Calculated properties

## indium nitride [P6₃mc], γ-line for a rigid shift of 1/3[-12-10] on the (10-10) plane, between atomic planes 1.02 Å apart, between its closer planes
LDA on r²SCAN geometries results
remark: not checked against measurements
unstable stacking fault energy (relaxed only along the normal): 2390 mJ/m²

## zinc sulphide [F-43m], γ-line for a rigid shift of 1/2[1-10] on the (111) plane, in the shuffle set, under 2% tensile biaxial strain in the plane
PBEsol on r²SCAN geometries results
remark: not checked against measurements
unstable stacking fault energy (also relaxed sideways): 848 mJ/m²